Computed values

* orthorhombic LuMg2H7 (No. 20), no spin: r²SCAN+rVV10 ΔH_f -0.29 eV/atom
* cubic Cs4WS5 (No. 198): r2SCAN net magnetization 0.00 μB per atom
* orthorhombic CuPtS2 (No. 47): r²SCAN+rVV10 D_calc 7.37 g/cm3, energy relative to competing phases 84 meV atom⁻¹, cohesive energy per atom 4.42 eV/atom, density of states at the Fermi level 0.33 per eV per atom
* monoclinic ScSbF6 (No. 5): r²SCAN+rVV10 calculated minimum direct band gap 5.44 eV
* tetragonal NaLiGa2Te4 (No. 82): r²SCANh ΔH_f -0.75 eV/atom
* trigonal CaPd5C3 (No. 143): r2SCAN ΔH_f -0.19 eV/atom
* Zn2Co3IrS8 (P-43m): HSE06 calculated minimum direct band gap 1.82 eV, calculated SOC-corrected band gap 1.58 eV
* tetragonal Fe3O2F4 (No. 136): r2SCAN max. atomic moment 3.73 Bohr magnetons, magnetization 0.00 T, magnitude of the spin polarisation P at the Fermi energy 0.00 %, energy of the lowest non-ferromagnetic order relative to the ferromagnetic state -181.7 meV per magnetic atom
* rhombohedral NiVO2 (No. 166): r²SCAN+U cell volume per atom 9.7 Å3/atom
* cubic MgHg3Te4 (No. 215): HSE06 calculated minimum direct band gap 0.77 eV, calculated SOC-corrected band gap 0.47 eV
* monoclinic Li4C3 (No. 12): r2SCAN net magnetization 0.00 μB per atom
* orthorhombic Y5C3P (No. 63): r2SCAN (remark: the magnetic order is undecided) net magnetization 0.12 μB per atom
* tetragonal TiNb2Co4Zn (No. 123), double counting: fixed, bands: pbesol, kelvin: 600: PBEsol+DMFT at 600 K with a fixed double counting share of the density of states projected onto magnetic ions at the poorer gap edge in dynamical mean-field theory (0 if there is no gap or a wide band sets it) 0.00 %
* monoclinic V2WO7 (No. 14): r²SCAN+U+rVV10 energy relative to competing phases 25 meV atom⁻¹
* AgAlSiS4 (I-4): HSE06 calculated E_g 4.03 eV
* monoclinic Ag5TiS4 (No. 14): r²SCAN+rVV10 (remark: the magnetic order is undecided) net magnetization 0.01 μB per atom